Calculated properties

We ran r2SCAN+rVV10 on Gd-doped polar orthorhombic ZrO₂ (Pca2₁) with Gd on 6.25% of cation sites and charge-compensating vacancies on 1.56% of O sites (clamped to the polar phase's (001) plane at -2% biaxial strain, in its own lowest orientation, one quasi-random Zr30Gd2O63 cell) and found that its mean Bader charge of Gd is 2.21 e, its mean Bader charge of Zr is 2.68 e and its mean Bader charge of O is -1.35 e.